Computed values

formula  symmetry  case  functional  remark  result
GaN  #186  ordered alloy with Al substituting for 1 of 4 Ga atoms, wurtzite phase, neutral P3m1 Ga3AlN4 cell with complete (0001) layers of Al, sheared on the (10-10) plane in the [-12-10] direction, remaining stresses relaxed to zero  r2SCAN meta-GGA  -  τ_true at shear strain γ = 1.4% 1.65 GPa; τ_true at shear strain γ = 3.5% 4.13 GPa; τ_true at shear strain γ = 7% 8.12 GPa; τ_true at shear strain γ = 10.5% 11.7 GPa; τ_true at shear strain γ = 14% 14.9 GPa; τ_true at shear strain γ = 17.5% 17.5 GPa
Si(100)-(2×1):H with one H bonded to each Si of every dimer  -  band of the umbrella of CH3 bonded to Al (2 modes per cell) at the reacting site after the step Si-H* + AlMe3 → Si-AlMe2* + CH4, 1.2 nm² per periodic cell  DFT (PBEsol)  not checked against measurements; the product may have lower forms  integrated IR absorption intensity per cell, polarised along the surface normal 6.5 km/mol
Al3Sc  Pm-3m  free-standing 1.18 nm thick (111) film, 5 atomic layers, with 3.5 H atoms/nm² adsorbed in an ordered layer on the top face  r2SCAN meta-GGA  -  electronic density of states D(E_F) per atom of the conducting material 0.358 states/(eV atom)
α-cristobalite SiO2(101) with 4.9 single silanols per nm²  -  Cl atom (in Cl3HHfLaO2; bonded to Hf and La) of the adsorbed product of the step La-O-H* + HfCl4 → La-O-HfCl3* + HCl (earlier: LaCp3 binds at O-H and loses Cp as CpH, then H2O replaces the grafted group's Cp with OH, releasing CpH (twice)), coverage 0.61 per nm²  r²SCAN ΔSCF on r²SCAN+rVV10 geometries  its lab check passed, but had no case like this; the product may have lower forms  Cl 2p3/2 BE (vs. E_vac of the adsorbate-free surface, one-point calibration to experiment) 204.84 eV
elementary step Ru(CO)2* → Ru(CO)* + CO* on Ru(0001) at an O precoverage of 11.8 nm⁻²  -  slab cell with a surface area of 1.02 nm²  harmonic transition-state theory on optB88-vdW//rev-vdW-DF2  the same calculation in rev-vdW-DF2 missed its lab check on clean surfaces' barriers; the barrier may be too high, as the path starts above the reactants' lowest state; the saddle has no imaginary mode on a rigid slab; the barrier may be too low, as DFT didn't follow the whole path  log10(k_f/s⁻¹) at 200 °C 3.2; log10(k_f/s⁻¹) at 300 °C 4.8; log10(k_f/s⁻¹) at 400 °C 6.0; log10 of the site-normalized backward rate constant in s⁻¹ at unit coverages, 300 °C 3.4
bare W(110) surface  -  (cyclopentadienyl)tris(dimethylamido)hafnium adsorbed, in-plane cell area 1.13 nm²  r²SCAN+rVV10  crowded by its periodic images; the adsorbed molecule has a nearly broken bond  shortest carbon–tungsten distance, from the molecule to the surface 2.14 Å; shortest hafnium–tungsten distance, from the molecule to the surface 2.99 Å; shortest nitrogen–tungsten distance, from the molecule to the surface 2.31 Å; maximum adsorption-induced Hf–C bond stretching in the molecule 89 %; total Bader charge of the adsorbed molecule -1.42 e
amorphous In-Ga-Zn oxide (In:Ga:Zn = 1:1:2)  -  O atom (bonded to 1 In and 2 Ga; 2.51 Å from the defect) at an O vacancy (charge 0; the missing O was bonded to 1 Ga and 2 Zn; nearest metals Ga at 1.5 Å, Zn at 1.6 Å, Zn at 1.7 Å, Zn at 3.2 Å and Ga at 3.3 Å)  r2SCAN meta-GGA  such values missed their lab check; a learned potential made the glass  NQCC C_Q for ¹⁷O 4.80 MHz; asymmetry η_Q of the quadrupole coupling tensor 0.68
amorphous InGaZnO4 of low density (4.75 g/cm³)  -  O atom (neighbours Zn at 1.90 Å (which has 3 O), Ga at 1.94 Å (4 O), Zn at 1.98 Å (4 O), In at 2.48 Å (6 O)), defect-free, quenched sample 2, 1 eV broadening, energy scale calibrated to ZnO's measured peak  r²SCAN with half a core hole  not checked against measurements; a learned potential made the glass  O K-edge absorption cross section at the 1st of 3 peaks 1.34 Mb; absolute height of the 2nd of 3 peaks in the oxygen K-edge absorption spectrum 1.26 Mb; O K-edge absorption cross section at the 3rd of 3 peaks 0.42 Mb
non-crystalline Si3N4 functionalized with NH2 at 4.3 groups/nm² and NH at 4.3 groups/nm²  -  surface N atom (bonded to 2 H and Si, and to Hf of the adsorbate; level with the adsorbate-free surface's top heavy atom) beside intact adsorbed HfI4, adsorbed at a surface density of 0.86 × 10¹⁴ per cm²  r²SCAN ΔSCF on r²SCAN+rVV10 geometries  its lab check passed, but had no case like this; one small patch, and a learned potential made the glass; the surface is metastable, as it has a lower form; at best metastable, as a reacted form is lower  N 1s BE (vs. E_vac of the adsorbate-free surface, one-point calibration to experiment) 403.25 eV; XPS chemical shift of N 1s from the substrate component 2.23 eV; ΔBE_initial(N 1s) vs. substrate peak 1.78 eV; final-state component of the N 1s CLS (referenced to the substrate line) 0.45 eV
vapor-phase conversion of ScCl3 to Sc((CH3)3CNH)Cl2 by protonolysis with (CH3)3CNH2 (byproduct HCl)  -  -  PW6B95-D3(BJ)//ωB97X-D3(BJ)  the same calculation in ωB97M-V missed its lab check on transition metals' reaction enthalpies  reaction enthalpy ΔH_r (298 K) 85.2 kJ/mol
gaseous Cu(O2CH)2  -  name: bis(formato)copper  ωB97M-V//ωB97X-D3(BJ)  spin-contaminated  O 2p AO contribution to the ionized MO (vertical ionization) 62 %; Cu 3d AO contribution to the ionized MO (vertical ionization) 36 %; hole-orbital RMS radius (vertical ionisation) 1.6 Å
an O vacancy with added S near the interface of amorphous Al2O3 on amorphous InGaZnO4  -  0.4 Å into the amorphous Al2O3 from interface 2  HISS  one site in one model; a nearby site is lower; a lower state of another sort isn't counted; includes a wider rearrangement of the stack; not checked against measurements  binding energy of S relative to a free S atom (positive if bound), charge state +1 before and after binding 2.76 eV
N_ad on the Si-terminated CoSi2(111) slab already bearing 5.4 SiCl adsorbates per nm²  -  slab cell with a surface area of 1.12 nm²  rev-vdW-DF2  -  net charge of the adsorbed species by Bader analysis -1.85 e; adsorption-induced work function shift Δφ 0.07 eV; ω_max of the adsorbate (harmonic) 646 cm⁻¹
perovskite cell of 8 CaTiO3 units with co-substitution of 1 Ti by Al and 1 O by F  -  most stable configuration found, fully relaxed, P1 symmetry, pseudocubic a ≤ b ≤ c  r²SCAN+rVV10  not checked against measurements; the cell is polar, so this may be a frozen ferroelectric's response; includes local shifts around the defects  P_ionic from formal oxidation states 5.4 μC/cm2
MoS2 monolayer with an O adatom density of 5.7 nm⁻²  -  1.40 nm² slab cell  HSE06//r²SCAN+rVV10  a rebuilt layer, which a real surface needn't reach  E_vac(modified) − E_vac(unmodified), each relative to the potential deep in the slab 1.85 eV
SiHMe3 adsorbed on 4H-SiC(0001), with one H on each top Si atom  -  molecular adsorbate, areal density 1.02 nm⁻²  r²SCAN+rVV10  -  minimum non-bonding H···H separation, adsorbate to surface 2.52 Å
TiN  #225  unsupported Ø 0.75 nm nanowire with [110] axial orientation, made, wire stoichiometry Ti7N7, 14 atoms in the 1D unit cell  RPBE on rescaled r²SCAN geometries  not checked against measurements  excess energy with respect to bulk at 0 K 0.734 eV per atom; excess energy normalized by the nominal surface area at 0 K 2.28 J/m2
HfSi2  Cmcm  off-center Cl on Hf's site  DFT (PBEsol)  not checked against measurements  defect formation energy relative to the lowest-energy Cl site at the Hf-rich limit where a native defect becomes spontaneous 3.77 eV; defect formation energy relative to the lowest-energy Cl site at the Si-rich limit where a native defect becomes spontaneous 0.08 eV; ΔE_f relative to the most stable Cl site (midpoint chemical potentials) 1.92 eV
scission of the bond to F in gaseous CF3CH=CHF yielding CF3CHCH  -  parent molecule: (E)-1,3,3,3-tetrafluoropropene  CCSD(T)//ωB97X-D3(BJ)  not checked against measurements  BDE at 0 K 5.29 eV
loss of Cl⁻ from HfCl2(NH2)2 on gas-phase electron attachment to leave neutral HfCl(NH2)2  -  -  PBE0-D3(BJ)//ωB97X-D3(BJ)  not checked against measurements  thermochemical threshold at 0 K 1.79 eV
gas-phase dissociative electron attachment e⁻ + Hf(OEt)3 → Hf(OEt)2 + OEt⁻  -  -  r²SCAN-D4//ωB97X-D3(BJ)  not checked against measurements  thermochemical threshold at 0 K 3.64 eV
a-In2O3  -  O atom (bonded to 3 In at 2.04 to 2.10 Å) (the 2nd highest in coupling of 3 such), defect-free, melt-quenched sample 1  r²SCAN with semicore states  such values missed their lab check; a learned potential made the glass  NQCC C_Q for ¹⁷O 3.77 MHz
gas-phase reaction Pt(PMe3)4 → Pt(PMe3)3 + PMe3  -  -  a collision-limit estimate on r²SCAN-D4//PBE0-D3(BJ)  not checked against measurements  log10 of an upper bound on the high-pressure rate constant in s⁻¹ at 200 °C 9.4; log10 of an upper bound on the high-pressure rate constant in s⁻¹ at 300 °C 11.4; log10 of an upper bound on the high-pressure rate constant in s⁻¹ at 400 °C 12.8
the reaction MoNCl* → MoCl* + N* on Mo/N-terminated β-Mo2N(001)  -  -  RPBE//rev-vdW-DF2  the surface itself rearranges  forward barrier E_a,fwd, referenced to the adsorbed reactant 0.96 eV
P at the Σ3 (111)[1-10] symmetric tilt grain boundary in fcc Rh  -  one solute atom per 0.75 nm²  RPBE  only its sign in r2SCAN was checked against measurements  Rice-Wang strengthening energy per solute atom (positive = strengthening, negative = embrittling), solute in its most stable site on either fracture surface -1.72 eV
argutite (GeO2)  -  (H_i + V_Ge) complex, charge -2, spin 1/2, about Cs symmetry, nucleus: Ge with 6 O at 1.77 to 1.96 Å, 4.34 Å from the atom with the most spin  DD-PBE0 on HSE06 geometries  -  nuclear quadrupole coupling constant C_Q of ⁷³Ge 20.4 MHz; integrated spin magnetization in the atom's Voronoi volume -0.001 electrons
an isolated pair of neutral Fe and Ru atoms  -  lowest electronic state found, head-on collision, by centre-of-mass energy  scalar-relativistic MP2  not checked against measurements  distance of closest approach at 30 eV 1.197 Å; distance of closest approach at 300 eV 0.798 Å; distance of closest approach at 1000 eV 0.599 Å; distance of closest approach at 3000 eV 0.4213 Å
rhombohedral Sb2Te3  -  H_i  r²SCAN+rVV10  -  QTAIM charge of the H atom with the defect in the +1 charge state -0.08 e; QTAIM charge of the H atom with the defect in the -1 charge state -0.33 e
the gas-phase dissociative ionization e⁻ + Te(SiH3)2 → Te(SiH3) + SiH3⁺ + 2 e⁻  -  -  PBE0-D3(BJ)//ωB97X-D3(BJ)  not checked against measurements  thermochemical threshold at 0 K 10.90 eV
amorphous In-Ga-Zn oxide (In:Ga:Zn = 2:2:1)  -  Ga atom (neighbours O at 1.89, 1.95, 2.04 and 2.04 Å; H at 1.58 Å; nearest metal Ga at 2.89 Å; 1.58 Å from the defect) at interstitial H (charge -1; as H on metal; nearest metals Ga at 1.6 Å, In at 2.7 Å, Zn at 2.8 Å, In at 3.1 Å and Ga at 3.5 Å)  LAK ΔSCF on r²SCAN geometries  not checked against measurements; a learned potential made the glass; usually not the lowest form at this charge; includes a lasting rearrangement of the glass; without the cell's charged background, about 0.2 eV higher per unit of positive charge  XPS chemical shift ΔE_b of the Ga 2p level relative to its mean in the defect-free film -0.10 eV
OH-terminated m-HfO2(-111) (terminal OH: 2.3 nm⁻², bridging OH: 2.3 nm⁻²)  -  Mo atom (in C5MoO5; bonded to 5 C, and to O of the surface) of the adsorbed product of the step Mo(CO)6 → Mo(CO)5* + CO, adsorbed at a surface density of 0.76 × 10¹⁴ per cm²  r²SCAN+rVV10  the product may have lower forms  shortest Mo–C bond length 1.97 Å; longest Mo-C bond distance 2.08 Å; interatomic distance of the Mo-O bond (adsorbate to substrate) 2.35 Å; height above the topmost non-hydrogen atom of the adsorbate-free surface 1.5 Å
*CH3C(O)CHC(CH2)O → *CH2C(O)CHC(CH2)O + *H over Mo(111)  -  -  r²SCAN+rVV10//rev-vdW-DF2  the same calculation in rev-vdW-DF2 missed its lab check  forward barrier E_a,fwd, referenced to the adsorbed reactant 0.22 eV